DFT results

PBEsol ΔSCF on r2SCAN+rVV10 geometries predicts that a surface W atom (bonded to H and 10 W; level with the adsorbate-free surface's top heavy atom; one of 2 alike) beside the adsorbed product of the step SiH4 → SiH3* + H* on adsorbate-free W (110) facet (coverage 0.88 × 10¹⁴ cm⁻²) (remark: its lab check passed, but had no case like this; the product may have lower forms) has a core-level W 4f7/2 binding energy (from the Fermi level, calibrated to one measured line) of 31.23 eV and a core-level W 4f7/2 binding-energy shift (relative to the substrate's own line) of -0.16 eV.